cubic Mn2CoMg (F-43m) by WC (remark: doubtful) => density of electronic states g(E) within roughly 0.2 eV on either side of the Fermi level 1.047 states/eV per atom, ⟨vF⟩ 1.483 10⁵ m/s, spin polarization P close to the Fermi level 87.42 %, maximum spin magnetic moment on a single atom 2.692 μ_B
tetragonal Ni2Cu2Al3 (I4mm), (001) biaxial strain, ε = -2.4% by DFT (PBEsol) => density of electronic states g(E) within roughly 0.2 eV on either side of the Fermi level 0.320 states/eV per atom, strain energy 4.607 meV per atom, average in-plane normal stress (+ tensile, − compressive) -2.725 GPa
rhombohedral MnPtS2 (R-3m) by DFT (PBEsol) => density of electronic states g(E) within roughly 0.2 eV on either side of the Fermi level 0.420 states/eV per atom, ⟨vF⟩ 4.175 10⁵ m/s, spin polarization P close to the Fermi level 37.50 %, maximum spin magnetic moment on a single atom 1.860 μ_B, orbital magnetic moment of the most magnetic element 0.017 μ_B
MoSi2-type Cr2Al, under uniaxial strain of +2% in the [100] direction by DFT (r2SCAN) => density of electronic states g(E) within roughly 0.2 eV on either side of the Fermi level 0.790 states/eV per atom, ⟨vF⟩ 2.959 10⁵ m/s, strain energy 4.528 meV per atom, uniaxial normal stress (compression negative) 5.729 GPa
trigonal Ta2MoSe4Te2 (P3m1), (0001) biaxial strain, ε = +3% by DFT (LDA) => density of electronic states g(E) within roughly 0.2 eV on either side of the Fermi level 0.666 states/eV per atom
tetragonal AgCuBi (I4/mmm), under uniaxial strain of -2.4% in the [100] direction by SCAN+rVV10 => density of electronic states g(E) within roughly 0.2 eV on either side of the Fermi level 0.397 states/eV per atom, strain energy 2.842 meV per atom, uniaxial normal stress (compression negative) -1.657 GPa
trigonal Pt3Pd2Cu (P-3m1), pressurized to 3 GPa by DFT (r2SCAN) => density of electronic states g(E) within roughly 0.2 eV on either side of the Fermi level 1.430 states/eV per atom
cubic Sr2FeMoSe6 (Fm-3m) by LDA (VWN) => density of electronic states g(E) within roughly 0.2 eV on either side of the Fermi level 0.938 states/eV per atom, spin polarization P close to the Fermi level -2.04 %, maximum spin magnetic moment on a single atom 2.732 μ_B
orthorhombic Ti3C2N (Immm), pressurized to 3 GPa by AM05 => density of electronic states g(E) within roughly 0.2 eV on either side of the Fermi level 0.262 states/eV per atom
monoclinic Co2FeNi6 (C2/m) by DFT (PBEsol) => density of electronic states g(E) within roughly 0.2 eV on either side of the Fermi level 1.068 states/eV per atom, spin polarization P close to the Fermi level -68.94 %, maximum spin magnetic moment on a single atom 2.646 μ_B
NbPt2SSe5 (P3m1) by r2SCAN+D3(BJ) => density of electronic states g(E) within roughly 0.2 eV on either side of the Fermi level 0.324 states/eV per atom
trigonal HfV3Cd2C2 (P3m1) by LAK (remark: doubtful: the average over energy may be far from the value at the Fermi level itself, and can even change the other way) => density of electronic states g(E) within roughly 0.2 eV on either side of the Fermi level 0.578 states/eV per atom
tetragonal Ti3MnPd4 (P4/mmm) by r2SCAN+rVV10 => density of electronic states g(E) within roughly 0.2 eV on either side of the Fermi level 0.559 states/eV per atom
cubic Hf3Sn (Pm-3n) by DFT (r2SCAN) => density of electronic states g(E) within roughly 0.2 eV on either side of the Fermi level 1.112 states/eV per atom
tetragonal Pt5AgP (P4/mmm) by MS1 => density of electronic states g(E) within roughly 0.2 eV on either side of the Fermi level 0.756 states/eV per atom
Y2Hf2Rh3 (R-3m) by DFT (r2SCAN) => density of electronic states g(E) within roughly 0.2 eV on either side of the Fermi level 0.458 states/eV per atom